First-principles data

| Compound | Theory | Energy of formation from the binary constituents [meV per atom] |
|---|---|---|
| 10 µm of 3C-BP, doped to 1e16 cm⁻³ | PBEsol | 0.0 |
| GaInAs2 structure under an imposed strain of −2% | PBEsol | 20.0 |
| AlGa3P4 (thickness 1 µm, doping 3e16 cm⁻³) | PBEsol | 3.1 |
| AlSb (thickness 1.4 µm, doping 3e16 cm⁻³) | PBEsol | 0.0 |
| GaIn3As4 structure under an imposed strain of +2% | PBEsol | 13.2 |
| GaInSb2 structure under an imposed strain of −1.5% | PBEsol | 15.6 |
| 1.15 µm, 1×10¹⁵ cm⁻³ doped Al3InP4 layer | PBEsol | 8.6 |
| 1.5 µm, 1×10¹⁵ cm⁻³ doped AlGa3As3P layer | PBEsol | 18.3 |
| 0.9 µm, 1×10¹⁵ cm⁻³ doped Ga2AsP layer | PBEsol | 8.4 |
| GaIn3Sb4 structure under an imposed strain of −1.2% | PBEsol | 10.3 |
| 4 um, 1E16/cm3 doped 2H-C drift region | PBEsol | 22.8 |
| GaIn3As3Sb at −0.5% strain | PBEsol | 36.0 |
| 20 µm, 3.7×10¹⁵ cm⁻³ doped 2H-AlGaN2 drift layer | PBEsol | 7.9 |
| 40 µm film of 4H-polytype GaN doped to 2 × 10¹⁵ per cm³ | PBEsol | 3.4 |
| 1.55 µm, 1×10¹⁵ cm⁻³ doped Al3GaSb4 layer | PBEsol | 3.1 |
| 0.95 µm, 1×10¹⁵ cm⁻³ doped AlGaSb2 layer | PBEsol | 4.2 |